{"compound": "bare (001) surface of monoclinic HfO₂", "system": "As atom (bonded to 3 H, and to Hf of the surface) of intact adsorbed AsH3, adsorbed at a surface density of 0.95 × 10¹⁴ per cm²", "method": "r²SCAN+rVV10", "remark": "the surface is metastable, as it has a lower form", "shortest bond length As-H [Å]": 1.50, "longest bond length As-H [Å]": 1.51, "bond length As-Hf (to the surface) [Å]": 2.95, "height above the adsorbate-free surface's top heavy atom [Å]": 1.7}